{"compound": "anti-ThCr2Si2-type Gd2BiO2", "method": "DFT (PBEsol)", "average volume per atom [Å³/atom]": 20.2}
{"compound": "Sc3 Se1 Te2", "space_group": "#164", "system": "-3% uniaxial strain along [0001]", "method": "DFT (r2SCAN)", "average volume per atom [Å³/atom]": 23.5}
{"compound": "In2 N1 P1", "space_group": "#156", "system": "+0.75% biaxial strain in the (0001) plane", "method": "SevenNet-0+D3(BJ) (machine-learned potential)", "average volume per atom [Å³/atom]": 20.4}
{"compound": "LaPbO2Cl", "space_group": "I4mm", "method": "DFT (r2SCAN)", "average volume per atom [Å³/atom]": 21.0}
{"compound": "CsN3", "space_group": "P4/mmm", "method": "MS0", "average volume per atom [Å³/atom]": 23.2}
{"compound": "Hg1 S4 Te2 Zn5", "space_group": "#8", "method": "Stillinger-Weber (force field)", "average volume per atom [Å³/atom]": 23.7}
{"compound": "ScGa2AlN4 (scandium gallium aluminum nitride)", "space_group": "#115", "system": "-3% biaxial strain in the (110) plane", "method": "DFT (r2SCAN)", "average volume per atom [Å³/atom]": 11.6}
{"compound": "Pb3 Se1 Sn2 Te4", "space_group": "#107", "method": "DFT (PBEsol)", "average volume per atom [Å³/atom]": 31.5}
{"compound": "RbKHgP (rubidium potassium mercury phosphide)", "space_group": "#186", "method": "HISS", "average volume per atom [Å³/atom]": 31.8}
{"compound": "CdAlSbSe", "space_group": "R3m", "system": "-2% biaxial strain in the (0001) plane", "method": "optB88-vdW", "average volume per atom [Å³/atom]": 29.2}
{"compound": "As1 Cd1 Ga1 Se1", "space_group": "#160", "method": "MACE-MPA-0 (machine-learned potential)", "average volume per atom [Å³/atom]": 26.7}
{"compound": "Ca1 Hf1 O6 Sb2", "space_group": "#146", "method": "MACE-MPA-0 (machine-learned potential)", "average volume per atom [Å³/atom]": 16.9}